rhombohedral Mg4Zn3O7 in R-3m, R-3m ordering, 43% unlike pairs by vdW-DF2 -> average electron effective mass 0.30 m_0